Calculated properties

Compound & Case & Theory & Remark & Minimum Ge–Cl bond length [Å] & Longest Ge–Cl bond length [Å] & Ge–O bond length to the surface [Å] & Vertical offset Δz from the highest non-H atom of the pre-adsorption surface [Å] \\
\hline
amorphous HfO$_2$ bearing 6.7 OH groups per square nanometer & Ge atom (in Cl3Ge; bonded to 3 Cl, and to O of the surface) of reacted GeCl4 (split into Cl3Ge (on O) and Cl (on Hf)), coverage 0.84 per nm² & r²SCAN+rVV10 & one small patch, and a learned potential made the glass; other products may be lower & 2.11 & 2.16 & 1.72 & 1.7 \\